First-principles data

According to r²SCAN-D4//ωB97X-D3(BJ), the gas-phase dissociative ionization e⁻ + InCpMe2 → InCpMe⁺ + CH3 + 2 e⁻ (remark: not checked against measurements) has a thermochemical threshold energy at 0 K of 8.21 eV. According to PBEsol, ditantalum silicide [No. 140] (at the r2SCAN equilibrium geometry) has a product ρλ of resistivity and mean free path (constant mean free path, along a) of 19.0 ×10⁻¹⁶ Ω m², a product ρλ of resistivity and mean free path (constant mean free path, along c) of 14.8 ×10⁻¹⁶ Ω m² and a product ρλ of resistivity and mean free path (constant mean free path, from the conductivity's mean over directions) of 17.4 ×10⁻¹⁶ Ω m².